Simulation summary

With DFT-r2SCAN, we obtain for NiPdPtGa [F-43m] a wavelength (dip in reflectance) of 580 nm and a reflectance (dip in reflectance) of 44 %.
Calculations on ScZrPt₆ [P4/mmm] with DFT-r2SCAN yield a wavelength (dip in reflectance) of 530 nm and a reflectance (dip in reflectance) of 55 %.